Computed values

Calculations on the (001) facet of Au3Cu2 in C2/m, monoclinic (slab thickness = 13.4 Å) with optB88-vdW yield a density of states within about 0.2 eV of the Fermi energy of 0.312 states/eV per atom.
With GGA-PBEsol, we obtain for a Sn dopant on a Ru site (next to 8 Ru and 6 Si) in Ru5Si3 in Pbam, orthorhombic (substituted fraction x = 1/20) a density of states within about 0.4 eV of the Fermi energy of 0.619 states/eV per atom.
With LDA, we obtain for a Sb dopant on an As site (site 1 of 4) in anorpiment (arsenious sulfide) in P-1, triclinic (substituted fraction x = 1/16) (remark: doubtful: it includes the strain energy of another functional's geometry) a ΔE_sub of -0.2 eV.
Calculations on Zr2TaTe6 in C2/m, monoclinic with r2SCAN+D3(BJ) yield a volume of 29 Å³/atom.
Calculations on Pd4PtAg3 in Pm with PET-OMAD-S (machine-learned potential) yield a formation energy per atom of 0.0 eV/atom.
With vdW-DF-cx, we obtain for a N dopant on a S site (site 2 of 2) in BaHf4S8 in R-3m, rhombohedral (substituted fraction x = 1/16) (remark: doubtful: it includes the strain energy of another functional's geometry) a ΔE_sub of -0.3 eV.
With GGA-PBEsol, we obtain for La6AgGa in I4/mmm, tetragonal a volume of 30 Å³/atom.
Calculations on a neutral interstitial Cu atom in ZrVO4 in P2/c, monoclinic (pure-element reservoirs, 24-atom supercell) with r2SCAN+D3(BJ)-ATM (remark: doubtful: it includes the strain energy of another functional's geometry) yield a formation enthalpy of 3.1 eV.
Calculations on NaCl-type magnesium selenide with r²SCAN yield a unit-cell edge length a of 5.472 angstrom. Experiment gives it a = 5.45 Å (rock-salt, 298 K).
With HISS, we obtain for a 2D slab of CaO4Cl2 a calculated largest E_g near the Fermi energy of 5.668 eV and a calculated energy of the lowest unoccupied state relative to the highest occupied state of 5.668 eV.
Calculations on MoVSe2Te2 in Pm with v2-sregTM yield a density of states within about 0.4 eV of the Fermi energy of 0.534 states/eV per atom, a spin polarization near the Fermi level of -18.10 % and a maximum local spin moment of 0.749 Bohr magnetons.
Calculations on a neutral Cu-on-Ag antisite defect in AgCuAl3 in I4mm, tetragonal (cell size N_atoms = 45) with LDA (remark: doubtful) yield a density of states within about 0.4 eV of the Fermi energy of 0.327 states/eV per atom.
With r2SCAN+D3(BJ), we obtain for a neutral vacant Se site (site 8 of 9) in Hf4TaSSe9 in P1, triclinic (pure-element reservoirs, 30-atom supercell) a formation enthalpy of 2.8 eV.
Calculations on Ta3NbNi4Si4 in Pm with SevenNet-l3i5 (machine-learned potential) yield a shear sound speed (polycrystalline) of 2.776 km/s and a Debye temperature (elastic) of 388.9 K.
With GGA-PBEsol, we obtain for TiCr2Mn in F-43m a density of states within about 0.4 eV of the Fermi energy of 0.719 states/eV per atom.
With r²SCAN, we obtain for HfPdGe in Cmc21, orthorhombic a calculated E_g of 0.0 eV.
With HSE06+D3(BJ), we obtain for Ta7Se12 in C2/m a calculated E_g of 0.0 eV.
Calculations on a Bi dopant on a Cd site (site 5 of 6) in MgCd6Se3Te4 in R3m, rhombohedral (substituted fraction x = 1/18) with HSE12s yield a calculated largest E_g near the Fermi energy of 0.528 eV, a calculated energy of the lowest unoccupied state relative to the highest occupied state of 0.406 eV, a total magnetization of the cell of 1 Bohr magnetons and a maximum local spin moment of 0.392 Bohr magnetons.
With r²SCAN, we obtain for a neutral vacant Ag site (site 2 of 5) in PtAg15 in P-6m2, hexagonal (cell size N_atoms = 32) a density of states within about 0.4 eV of the Fermi energy of 0.287 states/eV per atom.
With r²SCAN, we obtain for Mg2ZnSn5O8 in Pmm2, orthorhombic (remark: doubtful: it includes the strain energy of another functional's geometry) a mixing energy relative to Mg3Sn5O8 and Zn3Sn5O8 in the P4mm structure of 1.542 meV atom⁻¹.
Calculations on BaAg2 in P6/mmm with r²SCAN yield a density of states within about 0.2 eV of the Fermi energy of 0.381 states/eV per atom and a Fermi-surface average of v_F of 6.127 10⁵ m/s.
Calculations on Ba3Mg4La in P4/mmm, tetragonal with HSE yield a density of states within about 0.4 eV of the Fermi energy of 0.797 states/eV per atom.
With HSE, we obtain for a Sb dopant on an As site (5-fold site) in HfZrGe2As2 in P4mm, tetragonal (substituted fraction x = 1/8) a ΔE_sub of 0.7 eV.
Calculations on the (100) facet of TiPdAu2 in Pmmn, orthorhombic (slab thickness = 4.7 Å) with r²SCAN yield a work function of 4.9 eV.
Calculations on the (001) facet of Zr4Al in I4/m, tetragonal (slab thickness = 8.5 Å) with r²SCAN yield a surface energy γ of 1.6 J m-2.
Calculations on SrLa3MgIn3 in R3m with PET-MAD-S 1.6 (machine-learned potential) yield a VRH shear modulus G of 15.71 GPa, an E_VRH of 41.63 GPa, a maximum zone-centre phonon frequency ω_max of the modelled cell of 170.7 1/cm, a mixing energy relative to La4MgIn3 and Sr4MgIn3 in the R-3m structure of -8.791 meV atom⁻¹, a VRH Poisson's ratio of 0.325 and a longitudinal sound velocity v_l (polycrystalline) of 3.243 km/s.
Calculations on a 2D slab of SbAsTe3 in Pnma, orthorhombic (thickness of 2 layers) with r2SCAN+D3(BJ)-ATM yield an electron affinity χ of 4.1 eV.
With r²SCAN, we obtain for the (11-20) facet of CaHfN2 in R-3m, rhombohedral (slab thickness = 11.4 Å) an electron affinity χ of 2.2 eV.
With LDA, we obtain for Cu2ZnGa2Se3S2 in Cm, monoclinic a calculated E_g of 0.3 eV.
With r²SCAN, we obtain for a B dopant on a S site in Co2AgS4 in I41/amd, tetragonal (substituted fraction x = 1/16) a density of states within about 0.4 eV of the Fermi energy of 0.365 states/eV per atom.
With r²SCAN, we obtain for a N dopant on an O site (6-fold site) in RbSr2BiO5 in Immm, orthorhombic (substituted fraction x = 1/20) a unit-cell edge length a of 4.249 angstrom, a cell parameter along the b axis of 6.339 angstrom, a unit-cell edge length c of 11.62 angstrom, an average of the 2 shortest interatomic distances from the doping site of 2.146 angstrom and a lattice volume change on a per-atom basis of 0.856 %.
Calculations on a neutral Sn-on-Sb antisite defect in MnSnSb2O8 in Cmmm, orthorhombic (cell size N_atoms = 24) with r²SCAN (remark: not the ground state) yield a mean outward relaxation of the nearest neighbours around the defect of 0.064 angstrom and a maximum change in position of a host atom of 0.111 angstrom.